DFT results

| formula | space group | system | theory | remark | result |
|---|---|---|---|---|---|
| hydroxylated rutile SnO$_{2}$(110) with 4.7 terminal and 4.7 bridging OH per nm² | - | surface O atom (bonded to 2 Sn, and to Al of the adsorbate; 0.7 Å below the adsorbate-free surface's top heavy atom) beside the adsorbed product of the step O-H* + AlMe3 → O-AlMe2* + CH4, at a coverage of 0.78/nm² | PBEsol ΔSCF on r2SCAN+rVV10 geometries | its lab check passed, but had no case like this; the product may have lower forms | core-level O 1s binding energy (from the vacuum level of the adsorbate-free surface, calibrated to one measured line) 536.16 eV; core-level O 1s binding-energy shift (relative to the substrate's own line) 0.22 eV |
| Ga$_{2}$O$_{3}$ (amorphous) | - | O atom (bonded to 2 Ga; 3.31 Å from the defect) at an O vacancy holding one H (charge -1; as H on metal; the missing O was bonded to 3 Ga; nearest metals Ga at 1.4 Å, Ga at 1.7 Å, Ga at 2.1 Å, Ga at 3.1 Å and Ga at 3.5 Å) | DFT (r2SCAN) | not checked against measurements; a learned potential made the glass; metals trap two of the electrons; without the cell's charged background, about 0.2 eV higher per unit of positive charge; with the core hole its sign may differ | initial-state O 1s binding-energy shift (relative to its element's mean in the defect-free film) -0.92 eV; initial-state O 1s binding-energy shift (relative to the same atom without the defect) -0.17 eV |
| shorted MIM capacitor with a wurtzite Al$_{0.67}$Sc$_{0.33}$N(0001) dielectric and Pt(111) electrodes | - | 8 cation planes thick, ordered alloy with zigzag chains of the rarer cation, fcc Pt strained to fit the film, abrupt single-domain model, with Ta in place of the metal of the electrode's first plane at its top interface, polarized toward the top interface, planes counted from the interface that the polarization points away from | r2SCAN+rVV10 | not checked against measurements; an electrode reconstructed | density of states at the Fermi level in cation plane 1 0.021 per eV per cation; density of states at the Fermi level in cation plane 2 0.0032 per eV per cation; density of states at the Fermi level in cation plane 3 0.00035 per eV per cation; density of states at the Fermi level in cation plane 4 8.1e-05 per eV per cation; density of states at the Fermi level in cation plane 5 0.00025 per eV per cation; density of states at the Fermi level in cation plane 6 0.00091 per eV per cation |
| SrO-terminated tetragonal SrTiO$_{3}$ (001), originally clean, after adsorbing 5.0 HCl per square nanometre | - | 1.21 nm² supercell | r2SCAN+rVV10 | a rebuilt layer, which a real surface needn't reach | mean Bader charge (added H bonded to 1 O) 0.58 e; mean H-O bond length (added H bonded to 1 O) 0.975 Å |
| extra yttrium atom in H-free silicon oxycarbide glass containing 9% C | - | q = +1 e, Fermi level in mid-gap, arithmetic mean over the global-minimum sites of the cells | PBEsol on r2SCAN geometries | not checked against measurements; the glass is a bond-switching model | solution energy (against bulk Y) -1.47 eV; solution energy (against a free Y atom) -6.08 eV |
| gas-phase dissociative ionization e⁻ + Y(iPr)Cl2 → Y(iPr)Cl + Cl⁺ + 2 e⁻ | - | - | r2SCAN-D4//ωB97X-D3(BJ) | not checked against measurements | thermochemical threshold energy at 0 K 18.40 eV |
| hydroxylated monoclinic ZrO$_{2}$($\bar{1}$11) (bridging OH density 4.5 nm⁻²) | - | band of the Hf-O stretch of O bonded to Hf and Zr (one mode per cell) at the reacting site before the step O-HfCl3* + H2O → O-HfCl2(OH)* + HCl (earlier: HfCl4 binds at O-H and loses Cl as HCl), 1.3 nm² surface cell | r2SCAN+rVV10 | not checked against measurements | infrared intensity (per cell, field normal to the surface) 53 km/mol |
| clean (110) surface of InAs | - | reaction PH3(g) → PH2* + H* (dissociative adsorption; PH2 goes to the In atom and H to the As atom) at two bonded surface atoms (bare In and bare As), 1.57 nm² supercell | r2SCAN+rVV10 | - | zero-point correction to the activation barrier (from the adsorbed state) -0.11 eV; zero-point correction to the transition-state energy (relative to the separated reactants) -0.05 eV; zero-point correction to the adsorption energy before reaction 0.06 eV; zero-point correction to the reaction energy (from the separated reactants to the product) 0.01 eV |
| the aqueous cleavage of the Si-O bond of Si(OH)3-OSi(OH)3 (a cluster model of SiO2) by water | - | 6 further explicit waters, in pure water, associative path | r2SCAN-D4/SMD//B3LYP-D4 | this method missed its lab check | Gibbs energy barrier at 25 °C (largest rise from the reactants or any minimum reached first) 73.9 kJ/mol; log10 of the Eyring rate per bond in s⁻¹ (25 °C, in pure water) -0.1 |
| reaction Rh(CH$_{2}$CHCH$_{2}$)(CO)$_{2}$* → Rh(CH$_{2}$CHCH)(CO)$_{2}$* + H* on Si-terminated MnP-type RhSi(011) (axes b < a < c) precovered with 12.6 Si per nm² | - | supercell area of 1.58 nm² | rev-vdW-DF2 | the surface itself rearranges; the search may have missed a lower arrangement of the layer | C-H distance in the transition state (breaking bond) 1.44 Å; magnitude of the transition state's imaginary frequency (rigid slab) 729 cm-1; net Bader charge on the adsorbate in the transition state -1.17 e; zero-point correction to the forward barrier -0.16 eV |
| reaction Co(iPr-amd)2* → Co(iPr-amd)* + iPr-amd* on Co/Si-terminated CoSi2(110) | - | iPr-amd: N,N'-diisopropylacetamidinate | harmonic transition-state theory on optB88-vdW//rev-vdW-DF2 | the same calculation in rev-vdW-DF2 missed its lab check on barriers; the surface itself rearranges; DFT didn't follow the whole path; further bonds break past the saddle | log10 of the forward rate constant in s⁻¹ (200 °C) 8.2; log10 of the forward rate constant in s⁻¹ (300 °C) 9.0; log10 of the forward rate constant in s⁻¹ (400 °C) 9.6; log10 of the backward rate constant in s⁻¹ (300 °C, per site at unit coverages) -17.6; log10 of the reaction probability per collision from the gas (300 °C) 0.0 |
| amorphous In-Ga oxide (In:Ga = 1:1) | - | Ga atom (bonded to 4 O; 2.45 Å from the defect) at interstitial H (charge +1; as a hydroxyl; nearest metals In at 2.4 Å, Ga at 2.4 Å, Ga at 2.5 Å, In at 2.6 Å and In at 3.8 Å) | LAK on r2SCAN geometries | such values missed their lab check; a learned potential made the glass | quadrupole coupling C_Q of ⁷¹Ga 18.5 MHz |
| O_i near the a-SiO$_{2}$/a-InGaZnO$_{4}$ interface | - | 1.8 Å into the amorphous InGaZnO4 from interface 1, bonded to 1 In + 1 Si + 1 Zn at charge +2, bonded to 1 In + 1 Si + 1 Zn at charge -2 | hybrid DFT (HSE06) | one site in one model; the defect moves or rebonds away from this site; not converged with the cell's size; its depth differs with its charge; this method missed its lab check; includes rebonding | vertical level above valence band of amorphous InGaZnO4 (charge +2 to +1) 3.01 eV; relaxation energy after the vertical transition (charge +2 to +1) 2.04 eV; vertical level above valence band of amorphous InGaZnO4 (charge +1 to +2) -0.12 eV; relaxation energy after the vertical transition (charge +1 to +2) 1.09 eV; mass-weighted displacement ΔQ between the charge states (+2/+1) 7.2 amu^½ Å |
| amorphous In-Ga-O with In:Ga = 3:1 | - | In atom (bonded to 6 O at 2.10 to 2.39 Å), defect-free quenched configuration #7 | DFT (r2SCAN) | such values missed their lab check, which had only other elements; a learned potential made the glass | quadrupole coupling C_Q of ¹¹⁵In -157 MHz; field-gradient asymmetry η 0.53 |
| H_i in a-In-Zn-O (In:Zn = 2:1) | - | S4 (168-atom structural model) | hybrid DFT (HSE06) | a learned potential made the glass; the activation energy is too high, to judge by measurements | long-range migration barrier from the deepest site (charge +1) 1.21 eV |
| cyclo[CCCH$_{2}$CHCCHCHCH]* + O* → cyclo[CCCHCHCCHCHCH]* + OH* on Rh(100) | - | - | rev-vdW-DF2 | this method missed its lab check | activation barrier from the separately adsorbed reactants 1.13 eV |
| gas-phase HBr activation by RhCl(PF3) through oxidative addition to yield RhHBrCl(PF3) | - | - | ωB97X-D3(BJ) | - | activation entropy at 298 K and 1 bar (from separated reactants, triplet path) -125.4 J/(mol K); zero-point contribution to the activation enthalpy (from separated reactants, triplet path) -1.5 kJ/mol |
| α-cristobalite SiO$_{2}$(101) surface with 4.9 single silanol groups per nm² | - | S atom (in FeHS; bonded to H and Fe; accepting an H bond from O) of the adsorbed product of the step O-Fe(C5H5)* + H2S → O-Fe(SH)* + CpH (earlier: FeCp2 binds at O-H and loses Cp as CpH), at a coverage of 0.61/nm² | r2SCAN ΔSCF on r2SCAN+rVV10 geometries | not checked against measurements; the product may have lower forms; less sure, as electrons probably drifted into a level that the hole pulls down | core-level S 2p3/2 binding-energy shift (relative to S bonded to 2 H in gaseous H2S) -2.12 eV; final-state (screening) part of the S 2p3/2 shift (relative to S bonded to 2 H in gaseous H2S) -1.79 eV |
| beta-Si3N4 | P63/m | Hf on Si's site next to P on Si's site, in its lowest form at each charge | DFT (r2SCAN) | not checked against measurements | relaxation volume (charge -3, Fermi level at the valence band top) 15.1 Å³; relaxation volume (charge -3, Fermi level at the conduction band bottom) 8.2 Å³; slope of the formation energy with tensile biaxial strain in the (001) plane (charge -3, Fermi level at the valence band top) -538 meV/%; slope of the formation energy with tensile strain under uniaxial stress along [100] (charge -3, Fermi level at the valence band top, minimum over orientations) -239 meV/%; slope of the formation energy with tensile strain under uniaxial stress along [100] (charge -3, Fermi level at the valence band top, maximum over orientations) -73 meV/% |
| BN | F-43m | Mg on B's site, charge 0, spin 1/2, about C3v symmetry, nucleus: N with 3 B at 1.50 to 1.51 Å and 1 Mg at 1.82 Å, 3.02 Å from the atom with the most spin, mean of 3 alike | hybrid DFT (HSE06) | - | principal ¹⁴N hyperfine value (smallest in size) -1.07 MHz; principal ¹⁴N hyperfine value (middle in size) -1.09 MHz; principal ¹⁴N hyperfine value (largest in size) 4.88 MHz; core-polarization part of the isotropic ¹⁴N hyperfine coupling -1.87 MHz |
| clean W(110) surface | - | band of the symmetric W-C stretch of C bonded to O and three W (one mode per cell) at the reacting site after the step Mo(CO)6 → Mo(CO)5* + CO*, 1.1 nm² surface cell | DFT (PBEsol) | such values missed their lab check in r2SCAN+rVV10; the product may have lower forms | harmonic wavenumber 559 cm-1 |
| near-interfacial V_O defect with one H atom added, a-La$_{2}$O$_{3}$ on a-SiO$_{2}$ | - | 1.6 Å deep in a-SiO$_{2}$, measured from interface 1 | HISS | one site in one model; the defect moves or rebonds away from this site; the passivant doesn't stay bonded at the defect; an unsure charge correction; its depth differs with its charge; not checked against measurements | binding energy (positive if bound) relative to a free H atom (Fermi level at the VBM of amorphous La2O3) 6.52 eV; binding energy (positive if bound) relative to a free H atom (Fermi level at mid-gap of amorphous La2O3) 3.85 eV |
| CH$_{3}$C(CH$_{3}$)NCHCH adspecies on the Al termination of Ni$_{2}$Al$_{3}$(10$\bar{1}$1) | - | - | optB88-vdW//rev-vdW-DF2 | the same calculation in rev-vdW-DF2 missed its lab check | formation energy (against CH4(g), NH3(g) and H2(g)) 3.53 eV |
| polar orthorhombic (Pca21) ZrO2 with Sc on 6.25% of the cation sites and Cl on 3.12% of the anion sites | - | stress-free, one quasi-random Zr30Sc2O62Cl2 cell | DFT (r2SCAN) | not checked against measurements | Hill bulk modulus 186 GPa; Hill shear modulus 99 GPa |